Simulation summary

Formula  Case  Theory  Single-atom (Einstein) wavenumber (stiffest axis, with all other atoms held) [cm-1]  Single-atom (Einstein) wavenumber (middle axis, with all other atoms held) [cm-1]  Single-atom (Einstein) wavenumber (softest axis, with all other atoms held) [cm-1]
w-AlN  Hf(Al)–Si(Al) complex, charge 0, C1 symmetry, atom: the defect's Si, with 4 N as neighbours  DFT-r2SCAN  514  486  350